DFT results

[optB88-vdW] SrLa₂InN in #123: DOS near EF (about ±0.4 eV) = 0.618 states/eV per atom
[TM] BaAuGe in #194: DOS near EF (about ±0.4 eV) = 0.737 states/eV per atom
[HSE06] TiNbSi₄ in #12: DOS near EF (about ±0.4 eV) = 0.324 states/eV per atom
[HSE06] Sr₂Mg₅Si₃ in #35, Sr-site Y (12-fold site), 1 in 6: DOS near EF (about ±0.4 eV) = 0.229 states/eV per atom
[rev-vdW-DF2] TaW3Mo4 in Pmmm, V substituting for Mo (next to 8 W), 1 in 16: DOS near EF (about ±0.4 eV) = 0.480 states/eV per atom
[PBEsol] WMo₂Al in #131: DOS near EF (about ±0.4 eV) = 0.420 states/eV per atom
[BEEF-vdW] Ta₅NbC₆ in #164: DOS near EF (about ±0.4 eV) = 0.308 states/eV per atom
[r²SCAN] palladium(II) hexafluoropalladate(IV) in #150, Pd-site Cu (site 1 of 2), 1 in 9: DOS near EF (about ±0.4 eV) = 0.217 states/eV per atom, spin polarisation in the vicinity of the Fermi level = -81.56 %
[r²SCAN] CaLaY2In8 in R3m: DOS near EF (about ±0.4 eV) = 0.530 states/eV per atom, alloy formation enthalpy from the R3m parent compounds CaY₃In₈ and CaLa₃In₈ = 9.418 meV atom⁻¹
[HSE06] MgTi4O8 in I-4m2, neutral O vacancy (3-fold site), 26-atom cell (remark: doubtful: a missing or small moment may come from starting with too little spin, or none): DOS near EF (about ±0.4 eV) = 0.233 states/eV per atom
[HSE06] Co₂AlSi₂ in #164, Si-site Na, 16.7% Na: DOS near EF (about ±0.4 eV) = 0.362 states/eV per atom
[r²SCAN] TiTaWAl in #216, Ti-site Sc, 1 in 8: DOS near EF (about ±0.4 eV) = 0.457 states/eV per atom
[LDA] SrLa₂Ag in #99: DOS near EF (about ±0.4 eV) = 1.241 states/eV per atom
[r²SCAN] Mn2Co5Ni in I4/mmm, Li substituting for Mn, 1 in 8: DOS near EF (about ±0.4 eV) = 0.839 states/eV per atom, spin polarisation in the vicinity of the Fermi level = -60.66 %, total magnetization of the cell = 63.09 μ_B, maximum local spin moment = 3.538 μ_B
[r²SCAN] Pt9ZnIn2 in P4/mmm: DOS near EF (about ±0.4 eV) = 0.675 states/eV per atom
[HSE06] Nb₆WIr in #38, neutral W on the Ir site, 32-atom cell: DOS near EF (about ±0.4 eV) = 0.685 states/eV per atom
[SCAN+rVV10] δ′-Ti2N in I41/amd: DOS near EF (about ±0.4 eV) = 0.452 states/eV per atom
[LDA] UFe3B2 in P6/mmm, neutral U vacancy, 36-atom cell: DOS near EF (about ±0.4 eV) = 1.018 states/eV per atom, total magnetization of the cell = 0.001 μ_B, maximum local spin moment = 0.000 μ_B
[r²SCAN] β-NbPt₃, Nb-site Cd (site 2 of 2), 1 in 8: DOS near EF (about ±0.4 eV) = 0.536 states/eV per atom
[TM] HfTa₂Rh₃Zn₆ in #35: DOS near EF (about ±0.4 eV) = 0.499 states/eV per atom
[PBEsol] Ag₇Al in #123, neutral Ag monovacancy (site 3 of 4), 32-atom cell (remark: doubtful): DOS near EF (about ±0.4 eV) = 0.305 states/eV per atom
[rev-vdW-DF2] CaZrP₂ in #166, Zr-site Ti, 1 in 7: DOS near EF (about ±0.4 eV) = 0.186 states/eV per atom
[PBEsol] LaY₂Ga₆ in #162, Ga-site Al, 1 in 18: DOS near EF (about ±0.4 eV) = 0.489 states/eV per atom
[r²SCAN] CoRu₃Ni₄Si₄ in #6: DOS near EF (about ±0.4 eV) = 0.807 states/eV per atom, Voigt–Reuss–Hill shear modulus = 94.78 GPa, modulus of elasticity (Hill average) = 252.4 GPa, alloy formation enthalpy from the Pnma parent compounds CoNiSi and RuNiSi = 15.56 meV atom⁻¹, Poisson's ratio (Voigt–Reuss–Hill average) = 0.332, polycrystalline longitudinal elastic wave velocity vl = 6.662 km/s